r²SCAN run on Ra2ZrSnO6 in No. 225, (001) plane strained biaxially by +1% finished: strain energy = 2.828 meV/atom, average in-plane normal stress (+ tensile, − compressive) = 2.960 GPa
HSE06 run on In2Ga5Sb7 in No. 160 finished: volume = 30.7 Å3/atom
PBEsol run on TiIrAgAl6 in No. 99 finished: second-order elastic constant C33 = 172.2 GPa, second-order elastic constant C44 = 56.87 GPa, ν (Hill average) = 0.284, polycrystalline P-wave velocity = 5.749 km s⁻¹, transverse sound velocity vt of the polycrystalline aggregate = 3.156 km s⁻¹, θD^el = 398.6 K
PBEsol on HSE06 bands with spin–orbit coupling run on WTe2 (tungsten ditelluride) in No. 160, (0001) plane strained biaxially by -1.5% finished: mean mobility of electrons over crystal directions at 300 K = 806.7 cm² V⁻¹ s⁻¹, 300 K electron mobility averaged within the strain plane = 788.0 cm² V⁻¹ s⁻¹, electron drift mobility at 300 K, perpendicular to the strain plane = 844.1 cm² V⁻¹ s⁻¹, isotropically averaged hole mobility (T = 300 K) = 419.1 cm² V⁻¹ s⁻¹, average hole mobility in the strained plane at 300 K = 626.8 cm² V⁻¹ s⁻¹, μh,⊥ (⊥ to strained plane, T = 300 K) = 3.760 cm² V⁻¹ s⁻¹